Calculated properties

[SCAN] YbFCl (space group P4/nmm), P = 6 GPa: strong-absorption onset (α = 10 μm⁻¹) = 8.100 eV, optical reflectivity at a wavelength of 589 nm = 8.859 %, refractive index at 589 nm = 1.847, extinction coefficient at 589 nm = 0.000, refractive index at 193 nm = 2.119, extinction coefficient at 193 nm = 0.001
[DD-r²SCANH] lithium barium bismuth oxide (LiBa₄Bi₃O₁₂) (space group Im-3m), fixed LiBa₄Ta₃O₁₂ cell: strong-absorption onset (α = 10 μm⁻¹) = 4.202 eV, optical reflectivity at a wavelength of 589 nm = 12.87 %, refractive index at 589 nm = 2.119, extinction coefficient at 589 nm = 0.000, refractive index at 193 nm = 2.132, extinction coefficient at 193 nm = 0.457